Computed values

compound & symmetry & case & method & remark & result & experiment \\
\hline
Al4CuRh & #65 & at 5 GPa & SevenNet-0 (machine-learned potential) & - & cell volume per atom 16 Å3/atom & - \\
PtIrSi2 & #31 & strained +3% in shear between [010] and [100] & GGA-PBEsol & - & nearest-neighbor distance averaged over all atoms 2.398 angstrom; shortest Pt–X distance (X in the first shell) 2.401 angstrom; largest Pt–ligand distance in the first coordination shell 2.983 angstrom & - \\
Zr2NbO6 & #164 & (0001) plane strained biaxially by +3.6% & GGA-PBEsol & - & calculated bandgap 0.0 eV & - \\
Nb2CoFeS2 & Pm & - & PET-OMat-S (machine-learned potential) & - & E_form -0.4 eV atom⁻¹ & - \\
rutile GeO2 & - & at 8 GPa & LDA & without LO-TO splitting & highest-frequency Γ mode without LO–TO splitting 881 1/cm & GeO2 (rutile, P42/mnm) at ambient pressure: highest zone-centre phonon = 870 cm⁻¹ (single crystal, B2g, Raman) \\
PbAu4P10 & #160 & - & PET-MAD-S 1.6 (machine-learned potential) & - & C44 39.16 GPa; Voigt-Reuss-Hill Poisson ratio ν_VRH 0.285; polycrystalline longitudinal sound velocity 4.297 km/s; isotropic aggregate V_S 2.358 km/s; θ_D^el 285.6 K & - \\
CuB2I8 & #164 & - & LDA & - & calculated bandgap 0.0 eV & - \\
BaCaOS & Cmcm & - & r²SCAN & without LO-TO splitting & highest-frequency Γ mode without LO–TO splitting 589 1/cm & - \\
KNbO3 & Amm2 & - & HSE06@PBE & - & calculated bandgap 3.8 eV & - \\
In2GaSb3N6 & Cm & - & GGA-PBEsol & - & ⟨d⟩ from the Sb site to its 4 NNs 2.389 angstrom & - \\
CoAgCu6 & P4/mmm & - & optB88-vdW & doubtful & D(E) averaged from about 0.2 eV below to about 0.2 eV above E_F 0.475 states/eV per atom; spin polarisation of the electronic states near the Fermi level -47.88 % & - \\
ZnMgO2 & #123 & +1.5% [110] uniaxial strain & GGA-PBE & - & strain-induced change in total energy 1.480 meV/atom; uniaxial tensile stress (negative in compression) 3.132 GPa & - \\
MoTe2 & - & ultrathin sheet & GGA-PBEsol & - & calculated smallest direct gap 1.191 eV & - \\
Al2NaKTe4 & #97 & +3% [001] uniaxial strain & PET-OMAD-S (machine-learned potential) & - & cell volume per atom 30 Å3/atom & - \\
In3Ga2Al2As7 & R3m & - & GGA-PBEsol & doubtful: the gap is so narrow that the bands may be crossed or inverted & calculated smallest direct gap 0.023 eV & - \\
NiFe3P4 & #6 & - & GGA-PBEsol & - & cell volume per atom 11 Å3/atom & - \\